First-principles data

(10-11) Co2ZnSn4 surface [R-3m], t_film = 3.6 Å; HISS; calculated band gap 0.00 eV
Cd3Zn5Te8 [Pmm2], chlorine atom occupying a tellurium lattice site (site 5 of 6), substitution level 1/16; r2SCAN (remark: doubtful); substitution energy 0.45 eV
(11-20) Cr2SbTe6 surface [P-31m], t_film = 14.0 Å; PBEsol (remark: not the ground state); net magnetic moment 0.50 μB/atom
cinnabar-type HgSe [P3221]; DD-r2SCANH; calculated widest gap near the Fermi level 1.141 eV; calculated gap between filled and empty levels 1.141 eV; vs expt.: HgSe (F-43m): band gap 0.0 eV (zero-gap material)
SrCaAuAg, thin (110)-oriented layer, ~8 Å thick, outermost Ag replaced by Hg; r2SCAN; density of states within about 0.2 eV of the Fermi level 0.798 states/eV per atom
Ni4PdAlGa2 [P4/mmm]; WC (remark: doubtful: it includes the strain energy of another functional's geometry); energy of mixing from Ni4PdAl3 and Ni4PdGa3 in the P4/mmm structure -5.945 meV/atom
CaV2O5 [Pmmn]; r2SCAN (remark: not the ground state); largest spin moment on one atom 0.780 μB
Cs3KV4N8 [P-4m2]; PBEsol; energy of mixing from CsVN2 and KVN2 in the Fd-3m structure -1.161 meV/atom
Ti3TaGa2C2 [P3m1]; PET-OMat-S (machine-learned potential); elastic constant C44 107.2 GPa; Poisson's ratio (Hill average) 0.217; longitudinal speed of sound in a polycrystal 6.179 km/s; transverse speed of sound in a polycrystal 3.716 km/s; elastic Debye temperature 508.0 K
Co5Ag3 [P2/m], neutral carbon interstitial, 32-atom host supercell, Ag-rich regime; r2SCAN (remark: doubtful: it includes the strain energy of another functional's geometry); formation energy 1.68 eV
Ti4AuN3 [P6_3/mmc], boron atom occupying a nitrogen lattice site (site 2 of 2), doped with 16.7% boron; r2SCAN+SOC; density of states within about 0.4 eV of the Fermi level 0.475 states/eV per atom
Sc3ZnAl2 [P4/mmm]; HISS; calculated band gap 0.00 eV
Ti6PdAu [Pm-3], lithium atom occupying a palladium lattice site, substitution level 1/4; r2SCAN+SOC; density of states within about 0.4 eV of the Fermi level 1.146 states/eV per atom
ErPt [Pnma]; r2SCAN; net magnetic moment 1.45 μB/atom
(0001) RhCu2 surface [P-3m1], t_film = 18.8 Å; PBEsol; work function 5.09 eV
Ta2NbAl2, (100) film, about 14 Å thick (on the ordered crystal's own axes), with In for the outermost Al; r2SCAN; work function 4.43 eV
CuInHf2O6 [R3], neutral missing copper atom, calculated in a cell of 70 atoms; r2SCAN+D3(BJ); mean outward shift of the defect site's first shell of neighbours 0.143 Å; largest shift of a host atom 0.144 Å
Mo2SSe2Te [C2/m], 2D sheet, 2L; HSE06+D3; cleavage energy 0.36 J/m2
MnAu2Ga [Pmmm], neutral missing gold atom (site 2 of 2), 32-atom supercell, elemental reference states; r2SCAN; formation energy 0.19 eV
(001) CrCu8 surface [I4/mmm], t_film = 5.4 Å; PBEsol; net magnetic moment 0.46 μB/atom
YO [R-3m], neutral missing yttrium atom (6-fold site), calculated in a cell of 28 atoms; r2SCAN; mean outward shift of the defect site's first shell of neighbours 0.414 Å; largest shift of a host atom 0.417 Å
BeCu3Se2Te2 [C2]; PET-MAD-S 1.6 (machine-learned potential); shear modulus (Hill average) 15.56 GPa; Young's modulus (Hill average) 43.22 GPa; highest zone-centre vibration of the computed cell 504.2 cm⁻¹; energy of mixing from Be2SeTe and Cu2SeTe in the I-42d structure 27.18 meV/atom; Poisson's ratio (Hill average) 0.389; longitudinal speed of sound in a polycrystal 3.831 km/s
Cu2GaBS4 [Ama2]; PET-MAD-S 1.6 (machine-learned potential); bulk modulus 87 GPa
MoPt2Ag [P4/mmm], neutral platinum-on-molybdenum antisite, 32-atom supercell, elemental reference states; SevenNet-0 (machine-learned potential); formation energy 0.53 eV
Hf3Co2Ni2Si5 [Pmm2], neutral missing hafnium atom (site 2 of 2), 24-atom supercell, elemental reference states; PBEsol; formation energy 3.33 eV
BaZn2AlGe [I4mm], neutral missing zinc atom, calculated in a cell of 25 atoms; PBEsol; density of states within about 0.4 eV of the Fermi level 0.351 states/eV per atom
Pt2Ag3 [P42/m], (001) surface, 8.0 Å film; EAM (force field); surface energy 1.49 J/m2
SrCa3Pt [Pm-3m]; PBEsol; formation energy -0.42 eV/atom
(110) Hf4ZrC5 surface [I4/m], t_film = 5.2 Å; r2SCAN; surface energy 3.03 J/m2
Pb7Se6Te [R-3m], neutral selenium-on-lead antisite (site 3 of 4), 42-atom supercell, elemental reference states; r2SCAN+rVV10 (remark: doubtful: it includes the strain energy of another functional's geometry); formation energy 2.79 eV
LaTlSeTe [R3m], (11-20) surface, 11.2 Å film; rSCAN; calculated band gap 1.46 eV
La5AuSn2 [Pbam], germanium atom occupying a tin lattice site, substitution level 1/8; HSEsol; density of states within about 0.4 eV of the Fermi level 0.665 states/eV per atom